r²SCAN+U predicts that UMoO₅ in Pcca has an rms vibrational amplitude of uranium along a single axis at T = 0 K of 0.025 Å, an rms vibrational amplitude of molybdenum along a single axis at T = 0 K of 0.032 Å and an rms vibrational amplitude of oxygen along a single axis at T = 0 K of 0.061 Å.